Calculated properties

Calculations on F at the N position in GaN (gallium mononitride) (neutral, F relaxed off the site, like an interstitial beside a vacancy) with DFT (r2SCAN) (remark: rough, as an atom is too loosely held to be harmonic) yield a stretching constant k(F–Ga) for the nearest Ga among atoms neighboring F or its starting site of 6.5 eV/Å², a F–Ga stretching force constant for the 2nd nearest Ga atom among the neighbors of F and of its initial site of 4.7 eV/Å², a stretching constant k(F–Ga) for the 3rd nearest Ga among atoms neighboring F or its starting site of 1.2 eV/Å², a stretching constant k(F–N) for the nearest N among atoms neighboring F or its starting site of 4.0 eV/Å², a F–N stretching force constant for the 2nd nearest N atom among the neighbors of F and of its initial site of 3.8 eV/Å² and a stretching constant k(F–Ga) for the 4th nearest Ga among atoms neighboring F or its starting site of 1.2 eV/Å².
Calculations on F on P's site in zinc-blende GaP (space group F-43m) (neutral, F relaxed off the site, like an interstitial beside a vacancy) with DFT (PBEsol) (remark: rough, as an atom is too loosely held to be harmonic) yield a spring constant for stretching between fluorine and each of the 2 closest gallium atoms adjacent to it or to its initial position of 2.6 eV/Å² and a F–Ga stretching force constant for the 3rd to 4th nearest Ga among the neighbors of F and of its initial site of 0.0 eV/Å².